Computed values

SevenNet-0 (machine-learned potential) gives IrY$_{2}$LaO$_{7}$ [Cmcm, No. 63] (remark: doubtful: the cell and its end members may not have kept one structure) an energy relative to the composition-weighted average of La$_{3}$IrO$_{7}$ and Y$_{3}$IrO$_{7}$ in their Cmcm forms of -22.89 meV atom⁻¹.
HISS gives Ir$_{2}$Y$_{5}$LaO$_{14}$ [C2/m, No. 12] (remark: doubtful: it includes the strain energy of another functional's geometry) an energy relative to the composition-weighted average of La$_{3}$IrO$_{7}$ and Y$_{3}$IrO$_{7}$ in their Cmcm forms of -16.18 meV atom⁻¹.